- amorphous InGaZnO₄ (a-InGaZnO₄), Zn atom (bonded to 4 O; 2.98 Å from the defect) at an O vacancy holding one H (charge +1; as H on metal; the missing O was bonded to 1 In, 1 Ga and 1 Zn; nearest metals Ga at 1.7 Å, Zn at 2.1 Å, In at 2.3 Å, Zn at 2.8 Å and Zn at 3.0 Å): LAK on r2SCAN geometries (remark: such values missed their lab check; a learned potential made the glass) quadrupole coupling C_Q of ⁶⁷Zn 33.5 MHz